Simulation summary

Task: estimate the r²SCAN+U result for Na2Co(SeO4)2 (space group P-1).
Answer: magnetic moment per atom 0.0 μ_B/atom

Task: estimate the r²SCAN result for W2AlSi (space group P4mm).
Answer: interband imaginary permittivity ε″ at 3 eV 22 and interband imaginary permittivity ε″ at 5 eV 20

Task: estimate the r²SCAN+rVV10 result for Zr3TiSe8 (space group R-3m).
Answer: atomic volume 25 Å3/atom

Q: What does r²SCAN give for pyrochlore Sc2Ge2O7?
A: The magnitude of e²qQ/h at the Ge site is 13.9 MHz and the highest nuclear quadrupole resonance frequency of germanium is 2.32 MHz.

Task: estimate the r²SCAN+rVV10 result for TiTaTe4 (space group P2/m).
Answer: interband imaginary permittivity ε″ at 0.5 eV 22, interband imaginary permittivity ε″ at 0.75 eV 22, interband imaginary permittivity ε″ at 1 eV 16, interband imaginary permittivity ε″ at 1.25 eV 9.9, interband imaginary permittivity ε″ at 1.5 eV 8.3 and interband imaginary permittivity ε″ at 2 eV 4.6

Task: estimate the r²SCAN result for HfTiCSb (space group P-3m1).
Answer: optical reflectivity R at 450 nm 42 %, optical reflectivity R at 550 nm 54 %, optical reflectivity R at 633 nm 55 % and optical reflectivity R at 650 nm 56 %

Task: estimate the r²SCAN+rVV10 result for Cu2ZnGeTe3S (space group Cm).
Answer: principal EFG component Vzz at the S site 10.9 ×10²¹ V/m², (Vxx − Vyy)/Vzz at the S site 0.33, magnitude of e²qQ/h at the S site 18.4 MHz and highest nuclear quadrupole resonance frequency of sulfur 9.35 MHz

Q: What does r²SCAN give for Y3IrAg (space group Fmmm)?
A: The elastic constant C44 is 21.3 GPa, the elastic constant C55 is 7.6 GPa and the elastic constant C66 is 5.5 GPa.

Q: What does r²SCAN+rVV10 give for Hf4SnTe5 (space group C2/m)?
A: The mean Hf Bader volume is 15.6 Å3, the mean Sn Bader volume is 30.9 Å3 and the mean Te Bader volume is 37.5 Å3.

Q: What does r²SCAN give for Y3AgGa3Ge2 (space group P-62m)?
A: The principal EFG component Vzz at the Y site is 2.54 ×10²¹ V/m², the (Vxx − Vyy)/Vzz at the Y site is 0.59, the principal EFG component Vzz at the Ag site is -5.45 ×10²¹ V/m², the (Vxx − Vyy)/Vzz at the Ag site is 0.00, the principal EFG component Vzz at the Ga site is -4.74 ×10²¹ V/m² and the (Vxx − Vyy)/Vzz at the Ga site is 0.22.

Q: What does r²SCAN give for La2Ir4Ga3Al (space group P-4m2)?
A: The mean La Bader volume is 20.5 Å3, the mean Ir Bader volume is 25.1 Å3, the mean Ga Bader volume is 13.4 Å3 and the mean Al Bader volume is 7.3 Å3.

Task: estimate the r²SCAN result for Pr3Tl5 (space group Cmcm).
Answer: elastic constant C11 87.7 GPa, elastic constant C12 43.4 GPa, elastic constant C13 43.4 GPa, elastic constant C22 90.6 GPa, elastic constant C23 32.9 GPa and elastic constant C33 91.6 GPa